Calculated properties

1. β-GaLiO$_2$: the study of doping limits (r²SCAN, against HSE06's band edges) n-type doping limit below the CBM -0.41 eV, p-type doping limit relative to the valence band maximum 1.35 eV
2. Ru2VIn (Fm-3m), (311) surface: r²SCAN work function Φ 4.16 eV
3. Zr3NiGa3 (C2/m), (113) surface, no spin: r²SCAN specific surface energy 1.83 J m-2
4. Zr3Cu2Zn (Fd-3m), (111) surface: r²SCAN specific surface energy 1.82 J m-2
5. Ti$_2$AlO$_5$ (110) (#63): r²SCAN+rVV10 work function Φ 3.70 eV
6. NaB$_6$ (211) (#221): r²SCAN work function Φ 4.41 eV
7. Ca14CdZnO16 (P4mm): HSE06 computed fundamental gap including spin–orbit effects 4.47 eV, density ρ 3.82 g/cm³, decomposition energy (negative if stable) 23 meV atom⁻¹
8. Sc$_3$YO$_6$ (#206): r²SCAN elastic shear modulus 79 GPa, Young's modulus (Y) 207 GPa
9. PtPdSi$_2$ (#11): r²SCAN density ρ 9.94 g/cm³, decomposition energy (negative if stable) -8 meV atom⁻¹, atomization energy per atom 5.39 eV per atom, N(E$_F$) 0.24 per eV per atom
10. ordered Mg$_{0.75}$Zn$_{0.25}$Te (#215): G₀W₀@r²SCAN, before the exciton computed E$_g$ (G0W0, no excitonic correction) 3.49 eV
11. Ca9Ge5 (P63/m), (0001) surface: r²SCAN (remark: on (0001), C next to Ca, H to Ge) r²SCAN co-adsorption energy of adjacent CH$_4$ fragments 0.17 eV
12. wurtzite CdSe, Ag interstitial: the study of a defect (r²SCAN, against HSE06's band edges) ΔE$_f$ of the defect at midgap under optimal growth conditions for its formation 0.57 eV, interstitial E$_f$ at E$_F$ = E$_g$/2 (elemental chemical potential) 0.57 eV
13. Ga$_3$K$_2$ (#139): r²SCAN+rVV10 elastic shear modulus 22 GPa, Young's modulus (Y) 52 GPa
14. Ag2CdSnTe4 (I-4), neutral Cd vacancy: r²SCAN+rVV10 total magnetic moment difference (cell with one vacancy minus perfect cell) 0.00 Bohr magnetons
15. Ti$_4$Rb$_2$O$_9$ (#12): r²SCAN density ρ 4.01 g/cm³, decomposition energy (negative if stable) -7 meV atom⁻¹, atomization energy per atom 6.16 eV per atom
16. IrSr$_2$O$_5$ (#62): HSE06 computed direct band gap 1.98 eV